Task: estimate the ωB97X-D3(BJ) result for the gas-phase reaction RhHF5 + H2 → RhH2F4 + HF (remark: a species has a lower, rearranged form; a species is a high-lying quartet, not what would really form).
Answer: Rh-H distance (new bond in the first product) 1.51 Å, Rh-H Mayer bond order (new bond in the first product) 0.87 and Hirshfeld charge on the Rh in the first product 0.77 e